First-principles data

Q: What does TASK give for interstitial H near the interface of amorphous ZrO2 on amorphous Al2O3 (0.6 Å into the amorphous Al2O3 from interface 1, bonded to 1 O at charge +1, bonded to 2 Zr at charge -1) (remark: one site in one model; a metastable level in HSE06; the same calculation in HSE06 missed its lab check)?
A: The 0/-1 trap level above the valence band edge of amorphous ZrO2 is 1.47 eV.